Calculated properties

* Ge at the coincidence interface of Ru(0001) with Ta-terminated WC-type TaN(0001), substituting on the most open Ru site, one solute atom per 1.01 nm², matched at 16:13 surface cells, rotated by 13.9°, TaN strained by 2.2% and 2.2%: DFT (r2SCAN) (remark: not checked against measurements; an idealized interface, with no sites tried inside the TaN) segregation energy from a substitutional site in bulk Ru (negative if bound) -0.49 eV
* chromium at the (11-24)[1-100] symmetric tilt grain boundary in hcp ruthenium, best interstitial site found, one segregated atom per 0.65 nm² of boundary plane: DFT (r2SCAN) (remark: this method missed its lab check) segregation energy from a substitutional site in bulk Ru (negative if bound) 0.12 eV
* Ni at the Ru(0001)/TiN(001) coincidence interface, solute on an Ru site, 1.2 Å from the interface, 1.01 nm²/solute, 16:11 matched surface cells, rotated 4.3°, TiN strained by 3.1%/-0.2%: DFT (r2SCAN) (remark: not checked against measurements; an idealized interface, with no sites tried inside the TiN) segregation energy from a substitutional site in bulk Ru (negative if bound) -0.57 eV